First-principles data

ωB97M-V/C-PCM//B3LYP-D4 predicts that the aqueous cleavage of the Si-O bond of SiH2(OH)-OSiH3 (a cluster model of hydrogen silsesquioxane) by water (helped by H3PO4) (3 additional explicit water molecules, 1 M etchant, associative mechanism) (remark: this method missed its lab check) has a free energy of the pre-reaction complex with respect to the isolated reactants at 25 °C of 30.4 kJ mol⁻¹, a free energy of the Si–O bond-forming transition state TS1 relative to the isolated reactants at 25 °C of 49.0 kJ mol⁻¹, a ΔG(separated reactants → intermediate adduct) at 25 °C of 50.1 kJ mol⁻¹, a Gibbs energy change from the separated reactants to transition state 2 (Si–O bond scission accompanied by 4 hydrogen transfers) at 25 °C of 82.2 kJ mol⁻¹ and a ΔG of the product complex vs. separated reactants (25 °C) of 52.1 kJ mol⁻¹.
LC-ωPBE-D3(BJ)/SMD//B3LYP-D4 gives HF-assisted hydrolysis of the Si-F bond of SiH2(SiH3)-F (cluster model of halogen-etched Si) in water (3 additional explicit water molecules, 1 M etchant, associative mechanism) (remark: this method missed its lab check) a free energy of the pre-reaction complex with respect to the isolated reactants at 25 °C of 27.9 kJ mol⁻¹, a ΔG(separated reactants → intermediate adduct) at 25 °C of 30.9 kJ mol⁻¹, a Gibbs energy change from the separated reactants to transition state 2 (Si–F bond scission accompanied by 2 hydrogen transfers) at 25 °C of 56.8 kJ mol⁻¹ and a ΔG of the product complex vs. separated reactants (25 °C) of 38.5 kJ mol⁻¹.
LC-ωPBE-D3(BJ)/SMD//B3LYP-D4 predicts that the aqueous cleavage of the Si-F bond of Si(OSiH3)3-F (a cluster model of fluorinated SiO2) by water (helped by NH3) (3 further explicit waters, etchant at 1 mol/L, associative path) (remark: this method missed its lab check) has a free energy of the pre-reaction complex with respect to the isolated reactants at 25 °C of 30.0 kJ mol⁻¹, a free energy of the Si–O bond-forming transition state TS1 relative to the isolated reactants at 25 °C of 50.4 kJ mol⁻¹, a Gibbs free energy of the first intermediate (adduct) relative to the separated reactants at 25 °C of 38.5 kJ mol⁻¹, a relative free energy at 25 °C of the adduct formed as the second intermediate, with the sum of the isolated reactants set to zero of 10.8 kJ mol⁻¹, a relative Gibbs energy of TS3 (Si-F scission, 25 °C, separated reactants = 0) of 25.2 kJ mol⁻¹ and a ΔG of the product complex vs. separated reactants (25 °C) of -2.9 kJ mol⁻¹.
r2SCAN-D4/SMD//B3LYP-D4 gives the aqueous Si(OH)F2-OSiH3 + H2F3⁻ reaction (Si–O cleavage, SiO2 cluster model) (3 additional explicit water molecules, 1 M etchant, associative mechanism) (remark: this method missed its lab check) a free energy of the pre-reaction complex with respect to the isolated reactants at 25 °C of 11.7 kJ mol⁻¹, a free energy of TS1 with respect to the isolated reactants at 25 °C (Si–F formation with 2 H transfers) of 15.6 kJ mol⁻¹, a Gibbs free energy of the first intermediate (adduct) relative to the separated reactants at 25 °C of -7.9 kJ mol⁻¹, a ΔG of TS2 vs. separated reactants (H transfer, 25 °C) of -6.3 kJ mol⁻¹, a relative free energy at 25 °C of the adduct formed as the second intermediate, with the sum of the isolated reactants set to zero of -3.5 kJ mol⁻¹ and a free energy of the third transition state (Si–F bond forming, hydrogen transfer) with respect to the isolated reactants at 25 °C of 8.8 kJ mol⁻¹.
LC-ωPBE-D3(BJ)/SMD//B3LYP-D4 predicts that the aqueous oxidation of the Si-Si bond of SiHF2-SiH3 (a cluster model of silicon) by H2O2 (3 further explicit waters, etchant at 1 mol/L, multistep oxidation) (remark: this method missed its lab check) has a free energy of the pre-reaction complex with respect to the isolated reactants at 25 °C of 29.5 kJ mol⁻¹, a Gibbs energy of activation for TS1 measured from the separated reactants (Si-O formation and H transfer, 25 °C) of 35.6 kJ mol⁻¹, a ΔG(separated reactants → intermediate adduct) at 25 °C of 32.5 kJ mol⁻¹, a second transition-state free energy at 25 °C for silicon–oxygen bond formation with hydrogen transfer and cleavage of the Si–Si and O–O bonds, referenced to infinitely separated reactants of 76.2 kJ mol⁻¹ and a ΔG of the product complex vs. separated reactants (25 °C) of -506.4 kJ mol⁻¹.
r2SCAN-D4/SMD//B3LYP-D4 gives H3O⁺-assisted hydrolysis of ScF2(H2O)–OSc(OH)2(H2O) (a cluster mimicking Sc2O3) at the Sc–O bond in water (microsolvated by 3 additional H2O, c(etchant) = 1 mol/L, bond hydrolysis) (remark: this method missed its lab check; includes the metal's uptake of water; the metal may hold too few waters; forms with a further bridge, which can be much lower, were left out) a free energy of the pre-reaction complex with respect to the isolated reactants at 25 °C of -102.2 kJ mol⁻¹, a free energy change from the separate reactants to the Sc-O bond-breaking transition state at 25 °C of -55.0 kJ mol⁻¹ and a ΔG of the product complex vs. separated reactants (25 °C) of -92.5 kJ mol⁻¹.
PBE0-D3(BJ)/SMD//B3LYP-D4 predicts that the oxidation of the Si–Ge bond in the SiGe cluster model SiH2(OH)-Ge(GeH3)3 by H2O2 in aqueous solution (multistep oxidation in 1 M etchant with 3 extra explicit solvent waters) (remark: this method missed its lab check) has a free energy of the pre-reaction complex with respect to the isolated reactants at 25 °C of 19.1 kJ mol⁻¹, a Gibbs free energy of the first intermediate (adduct) relative to the separated reactants at 25 °C of 75.9 kJ mol⁻¹, a relative free energy at 25 °C of the adduct formed as the second intermediate, with the sum of the isolated reactants set to zero of 42.6 kJ mol⁻¹, a Gibbs energy of the third transition state relative to the separated reactants (Ge-O forms, Si-Ge breaks, O-O breaks and H transfer, 25 °C) of 71.8 kJ/mol and a ΔG of the product complex vs. separated reactants (25 °C) of -406.0 kJ mol⁻¹.
DLPNO-CCSD(T)/CBS//B3LYP-D4 plus ωB97M-V/SMD solvation gives hydrolysis of the Si–N bond in the silicon nitride cluster model Si(OH)3-NH2 by water in aqueous solution (extra explicit H2O: 4, medium: pure water, mechanism: associative) (remark: this method missed its lab check) a free energy of the pre-reaction complex with respect to the isolated reactants at 25 °C of 13.9 kJ mol⁻¹, a Gibbs energy of activation for TS1 measured from the separated reactants (Si-O formation and H transfer, 25 °C) of 64.7 kJ mol⁻¹, a Gibbs free energy of the first intermediate (adduct) relative to the separated reactants at 25 °C of 63.0 kJ mol⁻¹, a relative free energy at 25 °C of the adduct formed as the second intermediate, with the sum of the isolated reactants set to zero of -4.2 kJ mol⁻¹, a relative Gibbs energy of TS3 (Si-N scission, 25 °C, separated reactants = 0) of 8.5 kJ mol⁻¹ and a ΔG of the product complex vs. separated reactants (25 °C) of -19.1 kJ mol⁻¹.
r2SCAN-D4/SMD//B3LYP-D4 gives the breaking of the Ge-O bond in a cluster model of GeO2, Ge(OH)3-OGeH3, on reaction with F⁻ in the aqueous phase (3 additional explicit water molecules, 1 M etchant, associative mechanism) (remark: this method missed its lab check) a free energy of the pre-reaction complex with respect to the isolated reactants at 25 °C of 10.4 kJ mol⁻¹, a free energy of the Ge–F bond-forming transition state TS1 relative to the isolated reactants at 25 °C of 24.6 kJ mol⁻¹, a Gibbs free energy of the first intermediate (adduct) relative to the separated reactants at 25 °C of 6.0 kJ mol⁻¹, a relative Gibbs energy of TS2 (2 H transfers, 25 °C, separated reactants = 0) of 54.1 kJ mol⁻¹, a relative free energy at 25 °C of the adduct formed as the second intermediate, with the sum of the isolated reactants set to zero of 56.5 kJ mol⁻¹ and a relative Gibbs energy of TS3 (Ge-O scission, 25 °C, separated reactants = 0) of 59.9 kJ mol⁻¹.
r2SCAN-D4/SMD//B3LYP-D4 predicts that the Ge–Si bond-breaking step for Ge(OSiH3)2(SiH3)-SiH3 + HF2⁻ in aqueous solution (cluster model of the SiGe underlying the native oxide) (3 additional explicit water molecules, 1 M etchant, associative mechanism) (remark: this method missed its lab check) has a free energy of the pre-reaction complex with respect to the isolated reactants at 25 °C of 24.3 kJ mol⁻¹, a Gibbs free energy of the first intermediate (adduct) relative to the separated reactants at 25 °C of 23.6 kJ mol⁻¹, a relative free energy of the bond-cleaved second intermediate bearing a new group on its center (25 °C, sum of isolated reactants set to zero) of 131.9 kJ mol⁻¹ and a ΔG of the product complex vs. separated reactants (25 °C) of -30.5 kJ mol⁻¹.
ωB97M-V/C-PCM//B3LYP-D4 gives water attack on cluster-modeled SiGe (GeH(GeH3)2-SiH3) with Ge-Si bond rupture in aqueous solution (+3 explicit H2O, pure H2O, direct, no adduct) (remark: this method missed its lab check) a free energy of the pre-reaction complex with respect to the isolated reactants at 25 °C of 34.1 kJ mol⁻¹, a free energy of TS1 (forming Ge-O, breaking Ge-Si) relative to isolated reactants at 25 °C of 218.9 kJ mol⁻¹, a Gibbs free energy of the intermediate (bond cleaved, new group on the central atom) relative to the separated reactants at 25 °C of 210.8 kJ mol⁻¹ and a ΔG of the product complex vs. separated reactants (25 °C) of 42.8 kJ mol⁻¹.
ωB97M-V/SMD//B3LYP-D4 gives the aqueous cleavage of the Si-N bond of Si(NH2)3-N(CH3)SiH3 (a cluster model of SiCN) by H3PO4 (3 further explicit waters, etchant at 1 mol/L, associative path) (remark: this method missed its lab check) a free energy of the pre-reaction complex with respect to the isolated reactants at 25 °C of -13.4 kJ mol⁻¹, a Gibbs energy of activation for TS1 measured from the separated reactants (Si-O formation and H transfer, 25 °C) of 8.4 kJ mol⁻¹, a Gibbs free energy of the first intermediate (adduct) relative to the separated reactants at 25 °C of -66.7 kJ mol⁻¹, a relative Gibbs energy of TS2 (2 H transfers, 25 °C, separated reactants = 0) of -16.4 kJ mol⁻¹, a relative free energy at 25 °C of the adduct formed as the second intermediate, with the sum of the isolated reactants set to zero of -34.6 kJ mol⁻¹ and a G_rel of the 3rd TS (2 H transfers, T = 25 °C, separated reactants as reference) of -24.4 kJ mol⁻¹.
DLPNO-CCSD(T)/CBS//B3LYP-D4 plus ωB97M-V/SMD solvation gives Si nitride Si-N bond cleavage by F⁻ (Si(NH2)3-NH2 cluster, water as solvent) (3 additional explicit water molecules, 1 M etchant, associative mechanism) (remark: this method missed its lab check) a free energy of the pre-reaction complex with respect to the isolated reactants at 25 °C of 28.2 kJ mol⁻¹, a free energy of the Si–F bond-forming transition state TS1 relative to the isolated reactants at 25 °C of 80.3 kJ mol⁻¹, a Gibbs free energy of the first intermediate (adduct) relative to the separated reactants at 25 °C of 56.0 kJ mol⁻¹, a ΔG of TS2 vs. separated reactants (H transfer, 25 °C) of 60.0 kJ mol⁻¹, a relative free energy at 25 °C of the adduct formed as the second intermediate, with the sum of the isolated reactants set to zero of 40.2 kJ mol⁻¹ and a relative Gibbs energy of TS3 (Si-N scission, 25 °C, separated reactants = 0) of 66.1 kJ mol⁻¹.
ωB97M-V/C-PCM//B3LYP-D4 gives the aqueous reaction in which water splits the Si-O bond of the Sn-silicate cluster Si(OH)3-OSn(OH)3 (extra explicit H2O: 3, medium: pure water, mechanism: associative) (remark: this method missed its lab check; includes the metal's uptake of water; the metal may hold too few waters; forms with a further bridge, which can be much lower, were left out) a free energy of the pre-reaction complex with respect to the isolated reactants at 25 °C of -49.5 kJ mol⁻¹, a Gibbs energy of activation for TS1 measured from the separated reactants (Si-O formation and H transfer, 25 °C) of 17.7 kJ mol⁻¹, a ΔG(separated reactants → intermediate adduct) at 25 °C of -4.4 kJ mol⁻¹, a ΔG‡(TS2) with respect to the separated reactants for Si–O bond scission at 25 °C of 4.7 kJ mol⁻¹ and a ΔG of the product complex vs. separated reactants (25 °C) of -33.6 kJ mol⁻¹.
r2SCAN-D4/SMD//B3LYP-D4 predicts that the aqueous cleavage of the Sn-N bond of Sn(OH)3-NHSn(OH)3 (a cluster model of the oxidised surface of a nitride of Sn) by H2O2 (keeping its O-O bond) (3 further explicit waters, etchant at 1 mol/L, a path on which the metal first binds the new group) (remark: this method missed its lab check; includes the metal's uptake of water; the metal may hold too few waters; forms with a further bridge, which can be much lower, were left out) has a free energy of the pre-reaction complex with respect to the isolated reactants at 25 °C of -116.5 kJ mol⁻¹, a Gibbs energy of the first transition state relative to the separated reactants (Sn-O forms, Sn-O breaks and H transfer, 25 °C) of -18.8 kJ/mol, a relative free energy of the pre-cleavage intermediate carrying a new non-aqua ligand on the metal (25 °C, sum of isolated reactants set to zero) of -106.7 kJ mol⁻¹, a ΔG‡(TS2) with respect to the separated reactants for Sn–N bond scission at 25 °C of -50.0 kJ mol⁻¹ and a ΔG of the product complex vs. separated reactants (25 °C) of -109.4 kJ mol⁻¹.
ωB97M-V/SMD//B3LYP-D4 predicts that the silicon nitride wet-etch step in which aqueous HF with acetic acid breaks the Si-N bond of the model cluster Si(NH2)3-NH2 (3 extra explicit H2O, [preassociated etchant] = 1 M, associative mechanism) (remark: this method missed its lab check) has a free energy of the pre-reaction complex with respect to the isolated reactants at 25 °C of -12.9 kJ mol⁻¹, a free energy of the Si–F bond-forming transition state TS1 relative to the isolated reactants at 25 °C of -4.4 kJ mol⁻¹, a Gibbs free energy of the first intermediate (adduct) relative to the separated reactants at 25 °C of -49.2 kJ mol⁻¹, a relative free energy at 25 °C of the adduct formed as the second intermediate, with the sum of the isolated reactants set to zero of -76.6 kJ mol⁻¹, a Gibbs free energy of the third intermediate (adduct) relative to the separated reactants at 25 °C of -39.4 kJ mol⁻¹ and a Gibbs free energy of the fourth intermediate (adduct) relative to the separated reactants at 25 °C of -59.9 kJ mol⁻¹.
PBE0-D3(BJ)/SMD//B3LYP-D4 gives water attack on cluster-modeled GaN (GaCl2(H2O)-NH2) with Ga-N bond rupture in aqueous solution (+3 explicit H2O, pure H2O, hydrolysis) (remark: this method missed its lab check; includes the metal's uptake of water; the metal may hold too few waters) a free energy of the pre-reaction complex with respect to the isolated reactants at 25 °C of 10.3 kJ mol⁻¹, a free energy change from the separate reactants to the Ga-N bond-breaking transition state at 25 °C of 50.3 kJ mol⁻¹ and a ΔG of the product complex vs. separated reactants (25 °C) of 1.1 kJ mol⁻¹.
ωB97M-V/SMD//B3LYP-D4 gives hydrolysis of the Si–N bond in the silicon nitride cluster model Si(NH2)F2-NH2 by water in aqueous solution (extra explicit H2O: 3, medium: pure water, mechanism: associative) (remark: this method missed its lab check) a free energy of the pre-reaction complex with respect to the isolated reactants at 25 °C of 21.5 kJ mol⁻¹, a Gibbs free energy of the first intermediate (adduct) relative to the separated reactants at 25 °C of 33.2 kJ mol⁻¹, a relative free energy at 25 °C of the adduct formed as the second intermediate, with the sum of the isolated reactants set to zero of 41.2 kJ mol⁻¹, a Gibbs free energy of the third intermediate (adduct) relative to the separated reactants at 25 °C of -31.1 kJ mol⁻¹, a Gibbs free energy of the fourth transition state (Si-N bond cleavage) relative to the separated reactants at 25 °C of -9.0 kJ mol⁻¹ and a ΔG of the product complex vs. separated reactants (25 °C) of -73.9 kJ mol⁻¹.
r2SCAN-D4/SMD//B3LYP-D4 gives the SiON wet-etch step in which OH⁻ cleaves the Si-O bond of the model cluster SiF3-OSi(NH2)3 in water (3 additional explicit water molecules, 1 M etchant, associative mechanism) (remark: this method missed its lab check) a free energy of the pre-reaction complex with respect to the isolated reactants at 25 °C of 28.6 kJ mol⁻¹, a Gibbs free energy of the first intermediate (adduct) relative to the separated reactants at 25 °C of 4.5 kJ mol⁻¹, a relative free energy at 25 °C of the adduct formed as the second intermediate, with the sum of the isolated reactants set to zero of -69.3 kJ mol⁻¹, a Gibbs free energy of the third intermediate (adduct) relative to the separated reactants at 25 °C of -33.9 kJ mol⁻¹, a Gibbs free energy of the fourth intermediate (adduct) relative to the separated reactants at 25 °C of -43.4 kJ mol⁻¹ and a Gibbs free energy at 25 °C of the fifth transition structure (breaking Si–O bond) referenced to the infinitely separated reactants of -15.8 kJ mol⁻¹.
PBE0-D3(BJ)/SMD//B3LYP-D4 predicts that Si-O cleavage by aqueous HO2⁻ (O-O bond preserved) in a Si(OSiH3)2(OH)-OSiH3 cluster representing SiO2 (3 additional explicit water molecules, 1 M etchant, associative mechanism) (remark: this method missed its lab check) has a free energy of the pre-reaction complex with respect to the isolated reactants at 25 °C of -18.4 kJ mol⁻¹, a free energy of the Si–O bond-forming transition state TS1 relative to the isolated reactants at 25 °C of 40.8 kJ mol⁻¹, a ΔG(separated reactants → intermediate adduct) at 25 °C of 10.4 kJ mol⁻¹, a ΔG‡(TS2) with respect to the separated reactants for Si–O bond scission at 25 °C of 50.2 kJ mol⁻¹ and a ΔG of the product complex vs. separated reactants (25 °C) of 6.6 kJ mol⁻¹.
ωB97M-V/C-PCM//B3LYP-D4 predicts that the aqueous cleavage of the Si-N bond of Si(OH)3-NH2 (a cluster model of silicon nitride) by H3PO4 (2 further explicit waters, etchant at 1 mol/L, associative path) (remark: this method missed its lab check) has a free energy of the pre-reaction complex with respect to the isolated reactants at 25 °C of -14.7 kJ mol⁻¹, a free energy of the Si–O bond-forming transition state TS1 relative to the isolated reactants at 25 °C of -5.5 kJ mol⁻¹, a ΔG(separated reactants → intermediate adduct) at 25 °C of -38.9 kJ mol⁻¹, a ΔG‡(TS2) with respect to the separated reactants for Si–N bond scission at 25 °C of -13.8 kJ mol⁻¹ and a ΔG of the product complex vs. separated reactants (25 °C) of -66.8 kJ mol⁻¹.
PBE0-D3(BJ)/SMD//B3LYP-D4 gives the splitting of the Ge–Ge bond of the SiGe model cluster GeH(SiH3)2-GeH3 in water with OH⁻ as the etching species (3 more waters included explicitly, 1 mol dm⁻³ etchant, proceeds directly with no adduct) (remark: this method missed its lab check) a free energy of the pre-reaction complex with respect to the isolated reactants at 25 °C of 33.7 kJ mol⁻¹, a ΔG‡ relative to separated reactants at 25 °C (TS1: Ge–O forming, Ge–Ge breaking, H transfer) of 92.3 kJ mol⁻¹, a Gibbs free energy of the intermediate (bond cleaved, new group on the central atom) relative to the separated reactants at 25 °C of 90.3 kJ mol⁻¹, a ΔG of TS2 vs. separated reactants (H transfer, 25 °C) of 114.5 kJ mol⁻¹ and a ΔG of the product complex vs. separated reactants (25 °C) of 58.7 kJ mol⁻¹.
r2SCAN-D4/SMD//B3LYP-D4 gives the aqueous cleavage of the In-N bond of In(OH)2(H2O)-NHIn(OH)2(H2O) (a cluster model of InN) by F⁻ (3 further explicit waters, etchant at 1 mol/L, a path on which the metal first binds the new group) (remark: this method missed its lab check; includes the metal's uptake of water; the metal may hold too few waters; forms with a further bridge, which can be much lower, were left out) a free energy of the pre-reaction complex with respect to the isolated reactants at 25 °C of -19.1 kJ mol⁻¹, a free energy of the In–F bond-forming transition state TS1 relative to the isolated reactants at 25 °C of -0.7 kJ mol⁻¹, a relative free energy of the pre-cleavage intermediate carrying a new non-aqua ligand on the metal (25 °C, sum of isolated reactants set to zero) of -45.5 kJ mol⁻¹, a ΔG‡(TS2) with respect to the separated reactants for In–N bond scission at 25 °C of 24.6 kJ mol⁻¹ and a ΔG of the product complex vs. separated reactants (25 °C) of -15.0 kJ mol⁻¹.
ωB97M-V/SMD//B3LYP-D4 gives the aqueous cleavage of the Si-Si bond of SiH(GeH3)(SiH3)-SiH3 (a cluster model of SiGe) by HF (3 further explicit waters, etchant at 1 mol/L, associative path) (remark: this method missed its lab check) a free energy of the pre-reaction complex with respect to the isolated reactants at 25 °C of 30.5 kJ mol⁻¹, a ΔG(separated reactants → intermediate adduct) at 25 °C of 83.8 kJ mol⁻¹, a ΔG(TS2) vs. separated reactants (Si-Si breaks, H transfer, 25 °C) of 121.0 kJ mol⁻¹ and a ΔG of the product complex vs. separated reactants (25 °C) of -40.9 kJ mol⁻¹.